First-principles data

1. Sc₂RhIn(001) slab (P4/mmm, #123): the study of adsorption in HSE06+D4 (starting from r2SCAN's structures) adsorption energy of O by HSE06+D4 -2.91 eV
2. Hf₂CoGe₂(001) slab (C2/m, #12): the study of adsorption in HSE06+D4 (starting from r2SCAN's structures) adsorption energy of O by HSE06+D4 -1.495 eV
3. LaNi3Rh2 (Cmmm), (110) surface: the study of adsorption in HSE06+D4 (starting from r2SCAN's structures) adsorption energy of O by HSE06+D4 -0.97 eV
4. AgZn₂InTe₄(102) slab (I-42m, #121): the study of adsorption in HSE06+D4 (starting from r2SCAN+rVV10's structures) adsorption energy of O by HSE06+D4 1.98 eV, adsorption energy of S by HSE06+D4 0.55 eV, adsorption energy of O less that of S by HSE06+D4 1.432 eV
5. CaPd₄P₃(112) slab (P4/mmm, #123): the study of adsorption in HSE06+D4 (starting from r2SCAN's structures) adsorption energy of O by HSE06+D4 0.03 eV
6. BaYCuS3 (Cmcm), (130) surface: the study of adsorption in HSE06+D4 (starting from r2SCAN's structures) adsorption energy of O by HSE06+D4 1.57 eV, adsorption energy of CO by HSE06+D4 -0.52 eV, adsorption energy of O less that of CO by HSE06+D4 2.09 eV
7. PtGeSe(100) slab (Pca2₁, #29): the study of adsorption in HSE06+D4 (starting from r2SCAN+rVV10's structures) adsorption energy of O by HSE06+D4 1.43 eV, adsorption energy of S by HSE06+D4 -0.68 eV, adsorption energy of O less that of S by HSE06+D4 2.12 eV
8. Pd₅S₂(100) slab (C2/c, #15), slab: large: the study of adsorption in HSE06+D4 (starting from r2SCAN's structures) adsorption energy of O by HSE06+D4 1.82 eV
9. Sc₃MgAg₄(110) slab (P4/mmm, #123): the study of adsorption in HSE06+D4 (starting from r2SCAN's structures) adsorption energy of O by HSE06+D4 -2.922 eV
10. NiRhAs(111) slab (P4/nmm, #129): the study of adsorption in HSE06+D4 (starting from r2SCAN's structures) adsorption energy of O by HSE06+D4 0.94 eV, adsorption energy of N by HSE06+D4 0.53 eV, adsorption energy of N less that of O by HSE06+D4 -0.41 eV
11. Sc₃PtGe₃(20-1) slab (C2/m, #12): the study of adsorption in HSE06+D4 (starting from r2SCAN's structures) adsorption energy of O by HSE06+D4 -1.31 eV
12. W₂Ni₃Si(11-20) slab (P6₃/mmc, #194): the study of adsorption in HSE06+D4 (starting from r2SCAN's structures) adsorption energy of O by HSE06+D4 -1.61 eV
13. ZnSiAsP (Cc), (010) surface: the study of adsorption in HSE06+D4 (starting from r2SCAN's structures) adsorption energy of O by HSE06+D4 0.29 eV, adsorption energy of S by HSE06+D4 -0.21 eV, adsorption energy of O less that of S by HSE06+D4 0.496 eV
14. Sr₅As₂P₆(10-1) slab (C2/m, #12): the study of adsorption in HSE06+D4 (starting from r2SCAN+rVV10's structures) adsorption energy of O by HSE06+D4 -0.32 eV
15. WMo₃(110) slab (Fm-3m, #225): the study of adsorption in HSE06+D4 (starting from r2SCAN's structures) adsorption energy of O by HSE06+D4 -1.96 eV
16. boron subarsenide (B₆As), (01-12) facet: the study of adsorption in HSE06+D4 (starting from r2SCAN's structures) adsorption energy of O by HSE06+D4 0.44 eV, adsorption energy of S by HSE06+D4 -1.82 eV, adsorption energy of O less that of S by HSE06+D4 2.255 eV
17. Ba₃As₂P(10-12) slab (P-62m, #189): the study of adsorption in HSE06+D4 (starting from r2SCAN+rVV10's structures) adsorption energy of O by HSE06+D4 -0.77 eV
18. ZnAlAsSe(11-20) slab (R3m, #160): the study of adsorption in HSE06+D4 (starting from r2SCAN's structures) adsorption energy of O by HSE06+D4 0.21 eV, adsorption energy of S by HSE06+D4 -0.20 eV, adsorption energy of O less that of S by HSE06+D4 0.407 eV